Zr4ScTe8 [#166] was studied in r²SCAN, where its shear modulus equals 29 GPa and its Young's modulus equals 72 GPa.
BaCu4Al8 [I4/mmm] was studied in r²SCAN+rVV10, where its shear modulus equals 67 GPa and its Young's modulus equals 163 GPa.
WBi7Si8O28 [#1] was studied in r²SCAN, where its shear modulus equals 46 GPa and its Young's modulus equals 119 GPa.
Within r²SCAN, MnFe2Co3 [P-3m1] is found to have a shear modulus of 127 GPa and a Young's modulus of 316 GPa.
Bi2SrTe4 [#166] was studied in r²SCAN, where its shear modulus equals 14 GPa and its Young's modulus equals 35 GPa.
Within r²SCAN+rVV10, ordered InSb0.5P0.5 [#122] is found to have a shear modulus of 28 GPa and a Young's modulus of 71 GPa.
SnRu5Sc6 [#71] was studied in r²SCAN, where its shear modulus equals 64 GPa and its Young's modulus equals 166 GPa.
Mg2ZnSeS2 [Cmc21] was studied in r²SCAN, where its shear modulus equals 23 GPa and its Young's modulus equals 61 GPa.
YNbN2 [Pnma] was studied in r²SCAN, where its shear modulus equals 135 GPa and its Young's modulus equals 337 GPa.
In4HgTe3 [#215] was studied in r²SCAN+rVV10, where its shear modulus equals 6 GPa and its Young's modulus equals 18 GPa.
Within r²SCAN+rVV10, PdK2F5 [#123] is found to have a shear modulus of 11 GPa and a Young's modulus of 30 GPa.
Zn4Pd4Ti3 [#71] was studied in r²SCAN, where its shear modulus equals 46 GPa and its Young's modulus equals 126 GPa.
Within r²SCAN, Lu12RuTa3O28 [C2] is found to have a shear modulus of 91 GPa and a Young's modulus of 229 GPa.
Within r²SCAN, ThGe [#62] is found to have a shear modulus of 38 GPa and a Young's modulus of 100 GPa.
Sn3TiNd4O14 [#166] was studied in r²SCAN, where its shear modulus equals 96 GPa and its Young's modulus equals 246 GPa.
double perovskite MoLa2LiO6 was studied in r²SCAN, where its shear modulus equals 42 GPa and its Young's modulus equals 111 GPa.